{"compound": "amorphous SiO2 slab carrying 4.1 F atoms per nm² of surface", "system": "etch step (*O)SiF3 + HF(g) + H2O(g) → *OH + H2O(g) + SiF4(g) (HF breaking the last Si-O back bond, with H2O as the proton's relay; once the site has reacted with 2 HF), Si site with initial Si-F bond lengths of 1.56, 1.57 and 1.57 Å and Si-O of 1.60 Å, cleavage of the 1.60 Å bond, 1.45 nm² surface cell", "method": "r²SCAN+rVV10", "remark": "one patch of a glass that a learned potential made; one site of one small amorphous model; the saddle covers only part of the step; the saddle may be that of another motion; the surface is metastable, as it has a lower form; charges from the smooth valence density", "net atomic charge of the reacting Si in the TS from Bader analysis [e]": 3.30, "net atomic charge of the reacting F in the TS from Bader analysis [e]": -0.84}